DFT results

| Formula | Symmetry | Case | observed | Functional | Result |
|---|---|---|---|---|---|
| intermetallic AlCu | R-3m, #166 | +1.2% [0001] uniaxial strain | unstrained AlCu (body-centered orthorhombic): band gap = 0 eV (metallic, no gap) | PW91 | computed E_gap 0.00 eV |
| ordered Mg0.75Zn0.25Se | Pm-3m, #221 | - | - | PET-OMat-S (machine-learned potential) | isotropic aggregate VP 4.902 km s⁻¹; polycrystalline transverse sound velocity 2.916 km s⁻¹; Debye temperature from elastic constants 350.7 K |